compound & case & method & remark & result \\
\hline
amorphous In-Ga-Zn oxide (In:Ga:Zn = 1:4:1) & Ga atom (bonded to 4 O; 3.80 Å from the defect) at an O vacancy (charge 0; the missing O was bonded to 3 Ga; nearest metals Ga at 1.5 Å, Ga at 1.7 Å, Ga at 2.5 Å, Ga at 3.3 Å and Ga at 3.5 Å) & DFT-r2SCAN & such values missed their lab check; a learned potential made the glass & ⁷¹Ga C_Q -13.8 MHz; electric-field-gradient (EFG) asymmetry η 0.57 \\
Si_C near the interface of 4H-SiC(11-20) capped with nitrided SiO2 & 5.3 Å into the 4H-SiC from interface 2, at a site bonded to 4 Si & HISS & one site in one model; the same calculation in HSE06 missed its lab check & effective correlation energy U_eff at charge state +1 0.49 eV \\